Computed values

Q: What does DFT (PBEsol) give for a neutral Al vacancy (V_Al) in GaAlAsSb (R3m) (28-atom cell, from the pure elements)?
A: The ΔEf is 2.83 eV.

Q: What does r2SCAN meta-GGA give for a neutral Si-on-Ti antisite in TiSi2O6 (C222) (36-atom cell, from the pure elements)?
A: The ΔEf is 0.85 eV.

Task: estimate the revPBE result for LaYH2O4 (Pm).
Answer: computed largest eigenvalue gap in the neighborhood of the Fermi level 4.162 eV and computed energy separation between the highest filled and lowest empty states 4.162 eV

Task: estimate the SCAN result for Ni incorporated on the Co sublattice (Ni_Co) (next to 6 Co, 1 Ge and 6 Si) in Co4GeSi3 (R3) (1 in 16).
Answer: computed energy separation between the highest filled and lowest empty states 0.000 eV

Task: estimate the DFT (PBEsol) result for Fe substituting for V in rutile VO2 (P42/mnm) (under +1.6% of biaxial strain in the (001) plane, 1 in 8) (remark: doubtful).
Answer: DOS near EF (about ±0.4 eV) 0.516 states/eV per atom, spin polarization ratio near the Fermi energy 55.19 %, M_tot per cell 3.89 μB and largest local magnetic moment (spin contribution) 0.809 μB

Q: What does RPBE give for the (001) surface of zabuyelite (Li2CO3) (C2/c) (5.8 Å film)?
A: The IP is 5.80 eV.

Task: estimate the DFT (PBEsol) result for a (110)-cut slab of FeCo (about 8 Å thick).
Answer: computed band gap 0.00 eV

Q: What does DFT (PBEsol) give for Sn incorporated on the In sublattice (Sn_In) in ScInSi2O7 (C2) (1 in 4)?
A: The lattice parameter a is 6.601 angstrom, the cell length b is 8.585 angstrom, the unit cell dimension c is 4.702 angstrom, the avg. dopant–NN distance (6 neighbors) is 2.245 angstrom and the per-atom volume change ΔV/V0 is 0.579 %.

Task: estimate the DFT (PBEsol) result for the (11-20) surface of Al2PSb (P3m1) (10.2 Å film).
Answer: E_vac − E_CBM 4.06 eV

Q: What does DFT (PBE) give for Nb2CTe(100) surface (Imm2) (6.4 Å film)?
A: The specific surface energy is 0.74 J/m^2.

Task: estimate the PBE+D3(BJ) result for P incorporated on the S sublattice (P_S) (next to 3 Mo) in TaMoS2Te2 (P3m1) (1 in 8).
Answer: avg. dopant–NN distance (3 neighbors) 2.418 angstrom

Q: What does DFT (PBEsol) give for TiMo (Cmmm)?
A: The DOS near EF (about ±0.2 eV) is 1.089 states/eV per atom and the mean magnitude of the group velocity on the Fermi surface is 4.814 10⁵ m/s.